Formula & Space group & Case & Method & Remark & Result \\
\hline
Nb8Pd & - & (001) film, about 14 Å thick ({110} on the underlying cubic axes) & HSE06 & - & mean density of states in a window of roughly ±0.2 eV centred on E$_F$ 0.849 states/eV per atom \\
FeNiSn$_2$V$_2$ & I$\bar{4}$2d & - & HISS & - & calculated lowest direct band-gap energy E$_{dir}$ 1.143 eV \\
Cu3FeSe4 & P-43m & - & r2SCAN & doubtful & DOS spin polarization near E$_F$ 68.77 % \\
scandium monotelluride (ScTe) & P4/nmm & (110) surface, d$_{slab}$ = 11.3 Å & r2SCAN+SOC & - & work function 3.46 eV \\
silicon disulfide (SiS$_2$) & - & Ga dopant on a Si site in a sheet, doped with 4.17% gallium & r2SCAN & - & thickness between the outermost atoms 2.720 angstrom; mean distance between the dopant and its 6 nearest neighbours 2.420 angstrom; change in the in-plane area per atom 0.144 % \\
O$_5$TiW & Cm & - & MS0 & - & calculated energy gap 1.68 eV \\
silver indium selenide (AgInSe$_2$) & - & film with its surfaces parallel to the (11$\bar{2}$0) planes, roughly 9 angstroms thick, using the ordered phase's crystallographic axes, outermost selenium atoms replaced by tellurium & HISS & - & calculated lowest direct band-gap energy E$_{dir}$ 1.726 eV \\
CdS$_3$SeZn$_3$ & Cm & - & r2SCAN & - & ΔE$_f$ -0.91 eV per atom \\
NbNi3Se4 & P-43m & - & r2SCAN & - & largest local spin magnetic moment μ$_{spin}$ 0.810 μB \\
Hf2NiZnN & P4/nmm & (100) surface, 6.8 Å film & HSE12 & - & mean density of states in a window of roughly ±0.2 eV centred on E$_F$ 0.414 states/eV per atom \\
AgPt$_2$Y$_5$ & I4/mcm & neutral antisite Y on the Ag sublattice, 32-atom cell, chemical potentials of the pure elements & PBEsol & doubtful: it relaxed to a cell whose proportions differ from the given one's by over 8% & E$_f$ 1.61 eV \\
Al$_3$InSb$_4$ & R3m & (11$\bar{2}$0) surface, d$_{slab}$ = 11.1 Å & HSE06 & - & ionisation energy 5.15 eV \\
AlInPd$_2$ & P4/mmm & (110) surface, d$_{slab}$ = 8.6 Å & HISS & - & mean density of states in a window of roughly ±0.2 eV centred on E$_F$ 0.287 states/eV per atom \\
Mn$_2$SbTi & Fm$\bar{3}$m & Bi dopant on a Sb site, 1 out of 8 & SOGGA & - & mean density of states in a window of roughly ±0.4 eV centred on E$_F$ 0.812 states/eV per atom; DOS spin polarization near E$_F$ -50.05 %; total spin magnetic moment of the cell 7.503 μB; largest local spin magnetic moment μ$_{spin}$ 0.630 μB \\
C$_2$SiTi$_6$ & P$\bar{6}$ & - & r2SCAN & - & volume 12.9 Å^3/atom \\
Hf4ZnInN2 & P-6m2 & neutral Hf-on-Zn antisite, 32-atom cell, from the pure elements & r2SCAN & - & E$_f$ 1.09 eV \\
CdMg$_3$Te$_6$Zn$_2$ & Cm & - & PBEsol & - & m$_e$* 0.13 m0 \\
Al$_3$Cr & P6$_3$/mmc & (0001) surface, d$_{slab}$ = 4.5 Å & PBEsol+DMFT & - & largest local d moment surviving at long times in the paramagnet 2.917 μB; maximum short-time (τ = 0) d-shell moment 3.305 μB \\
La$_2$MgPd$_2$ & P4/mbm & neutral vacancy on the Pd sublattice, supercell of 30 atoms & r2SCAN & - & mean density of states in a window of roughly ±0.4 eV centred on E$_F$ 0.705 states/eV per atom \\
β-Mn-type Al$_2$CMo$_3$ & - & Na dopant on a Mo site, 1 out of 12 & r2SCAN & - & mean density of states in a window of roughly ±0.4 eV centred on E$_F$ 0.504 states/eV per atom \\
Ge$_3$LaPt & P2/m & - & HISS & - & mean density of states in a window of roughly ±0.4 eV centred on E$_F$ 0.241 states/eV per atom \\
Pd5Se & C2/m & (010) surface, 6.5 Å film & HISS & - & work function 5.11 eV \\
Br$_2$Cl$_4$Rb$_2$Zr & I4/m & - & HSE06 & - & ΔE$_f$ -2.03 eV per atom \\
NiAs-type aluminum phosphide & - & Ru dopant on an Al site, 1 out of 18 & PBEsol+DMFT & - & largest local d moment surviving at long times in the paramagnet 0.059 μB; maximum short-time (τ = 0) d-shell moment 1.358 μB \\